Crystal; System; Theory; Remark; Result
amorphous In-Ga oxide (In:Ga = 1:1); "Ga atom (neighbours O at 1.84, 1.84 and 1.87 Å; H at 1.55 Å; nearest metal Ga at 3.11 Å; 1.55 Å from the defect) at interstitial H (charge -1; as H on metal; nearest metals Ga at 1.5 Å, In at 1.9 Å, In at 3.1 Å, Ga at 3.2 Å and Ga at 3.2 Å)"; r²SCAN; "such values missed their lab check; a learned potential made the glass; usually not the lowest form at this charge"; "quadrupole coupling C_Q of ⁷¹Ga -12.6 MHz; field-gradient asymmetry η 0.88"
low-density non-crystalline InGaZnO4 (mass density 5.24 g/cm³); "Ga atom (bonded to 4 O; 2.71 Å from the defect) at interstitial H (charge -1; as a hydroxyl; nearest metals Ga at 2.5 Å, Ga at 2.7 Å, In at 2.7 Å, Ga at 3.3 Å and Zn at 3.3 Å)"; r²SCAN; "such values missed their lab check; a learned potential made the glass; metals trap two of the electrons, and in HSE06 such forms are almost never as stable as charge +1; includes a lasting rearrangement of the glass"; "quadrupole coupling C_Q of ⁷¹Ga 7.0 MHz; field-gradient asymmetry η 0.85"
non-crystalline Ga2O3; "Ga atom (bonded to 5 O; 2.83 Å from the defect) at interstitial H (charge -1; as H on metal; nearest metals Ga at 1.6 Å, Ga at 2.5 Å, Ga at 2.6 Å, Ga at 2.8 Å and Ga at 3.7 Å)"; HSE06 on r2SCAN geometries; "such values missed their lab check; a learned potential made the glass; usually not the lowest form at this charge; includes a lasting rearrangement of the glass; the sign means little, as η is near 1"; quadrupole coupling C_Q of ⁷¹Ga 20.3 MHz
amorphous oxide with a metal composition of In:Ga:Zn = 2:1:1; "Ga atom (bonded to 4 O; to 5 O without the defect; 2.36 Å from the defect) at an O vacancy holding one H (charge +1; as H on metal; the missing O was bonded to 2 Ga and 1 Zn; nearest metals Ga at 1.9 Å, Zn at 1.9 Å, Ga at 2.4 Å, Ga at 2.4 Å and Ga at 3.4 Å)"; LAK on r2SCAN geometries; "such values missed their lab check; a learned potential made the glass"; quadrupole coupling C_Q of ⁷¹Ga 23.8 MHz
amorphous oxide with a metal composition of In:Ga:Zn = 1:3:2; Ga atom (bonded to 4 O at 1.80 to 1.87 Å) (the higher in coupling of 2 such), defect-free, quenched sample 7; LAK on r2SCAN geometries; "such values missed their lab check; a learned potential made the glass"; quadrupole coupling C_Q of ⁷¹Ga 17.0 MHz
amorphous oxide with a metal composition of In:Ga:Zn = 1:2:1; "Ga atom (bonded to 4 O; to 5 O without the defect; 3.65 Å from the defect) at interstitial H (charge -1; as a hydroxyl; nearest metals Ga at 2.4 Å, In at 2.5 Å, Ga at 2.8 Å, Ga at 2.9 Å and In at 3.0 Å)"; HSE06 on r2SCAN geometries; "such values missed their lab check; a learned potential made the glass; it may ionize in a larger cell; metals trap two of the electrons, and in HSE06 such forms are almost never as stable as charge +1; includes a lasting rearrangement of the glass"; quadrupole coupling C_Q of ⁷¹Ga -20.7 MHz
amorphous oxide with a metal composition of In:Ga:Zn = 1:3:6; "Ga atom (bonded to 4 O; 2.44 Å from the defect) at interstitial H (charge -1; as a hydroxyl; nearest metals Ga at 2.4 Å, Zn at 2.5 Å, Zn at 2.6 Å, Zn at 2.7 Å and Ga at 2.9 Å)"; r²SCAN; "such values missed their lab check; a learned potential made the glass; metals trap two of the electrons, and in HSE06 such forms are almost never as stable as charge +1; includes a lasting rearrangement of the glass"; "quadrupole coupling C_Q of ⁷¹Ga 30.3 MHz; field-gradient asymmetry η 0.32"
amorphous oxide with a metal composition of In:Ga:Zn = 4:2:3; "Ga atom (bonded to 4 O; 3.75 Å from the defect) at an O vacancy holding one H (charge -1; as H on metal; the missing O was bonded to 2 In and 2 Zn; nearest metals In at 2.1 Å, Zn at 2.2 Å, Zn at 2.3 Å, In at 2.4 Å and In at 2.8 Å)"; HSE06 on r2SCAN geometries; "such values missed their lab check; a learned potential made the glass; it may ionize in a larger cell; metals trap two of the electrons, and in HSE06 such forms are almost never as stable as charge +1"; quadrupole coupling C_Q of ⁷¹Ga -19.7 MHz
amorphous oxide with a metal composition of In:Ga:Zn = 1:1:2; Ga atom (bonded to 4 O at 1.82 to 1.91 Å) (the lower in coupling of 2 such), defect-free, quenched sample 1; HSE06 on r2SCAN geometries; "such values missed their lab check; a learned potential made the glass"; quadrupole coupling C_Q of ⁷¹Ga -16.4 MHz
amorphous Ga-Zn-O with Ga:Zn = 5:1; Ga atom (bonded to 5 O at 1.77 to 2.15 Å), defect-free, quenched sample 1; r²SCAN; "such values missed their lab check; a learned potential made the glass"; "quadrupole coupling C_Q of ⁷¹Ga 20.3 MHz; field-gradient asymmetry η 0.78"
amorphous In-Ga-Zn oxide (In:Ga:Zn = 3:1:2); Ga atom (bonded to 4 O at 1.83 to 1.89 Å) (the higher in coupling of 2 such), defect-free, quenched sample 5; r²SCAN; "such values missed their lab check; a learned potential made the glass"; "quadrupole coupling C_Q of ⁷¹Ga 23.9 MHz; field-gradient asymmetry η 0.60"
amorphous In-Ga oxide (In:Ga = 1:2); Ga atom (bonded to 4 O at 1.83 to 1.91 Å), defect-free, quenched sample 2; r²SCAN; "such values missed their lab check; a learned potential made the glass"; "quadrupole coupling C_Q of ⁷¹Ga -15.5 MHz; field-gradient asymmetry η 0.56"